First-principles data

Task: estimate the r2SCAN+rVV10 result for CuInXeBr4 [No. 166].
Answer: volume 38 Å³/atom

Q: What does r2SCAN meta-GGA give for NbCr2GaC2 [No. 194]?
A: The volume is 12 Å³/atom.

Task: estimate the r2SCAN meta-GGA result for ZnAl2B2ON4 [No. 4].
Answer: volume 10 Å³/atom

Task: estimate the r2SCAN meta-GGA result for Ca2YP [I4/mmm].
Answer: volume 28 Å³/atom